First-principles data

| formula | case | theory | remark | result |
|---|---|---|---|---|
| fluorinated (001) surface of monoclinic HfO₂ with a bridging F coverage of 7.6 nm⁻² | Cl atom (bonded to Al, and to Hf of the surface; one of 2 alike) of intact adsorbed AlCl3, adsorbed at a surface density of 0.95 × 10¹⁴ per cm² | HSE06 ΔSCF on r²SCAN+rVV10 geometries | its lab check passed, but had no case like this; one of several forms of this termination; the surface is metastable, as it has a lower form | Cl 2p3/2 BE (vs. E_vac of the adsorbate-free surface, one-point calibration to experiment) 204.84 eV |
| Ir(111)-(2×2) with 0.25 ML of O in fcc sites | Cl atom (bonded to Ge; 2.1 Å above the adsorbate-free surface's top heavy atom; one of 2 alike) of intact adsorbed GeCl4, adsorbed at a surface density of 0.98 × 10¹⁴ per cm² | r²SCAN ΔSCF on r²SCAN+rVV10 geometries | its lab check passed, but had no case like this; at best metastable, as a reacted form is lower | Cl 2p3/2 BE (vs. E_F, one-point calibration to experiment) 198.27 eV |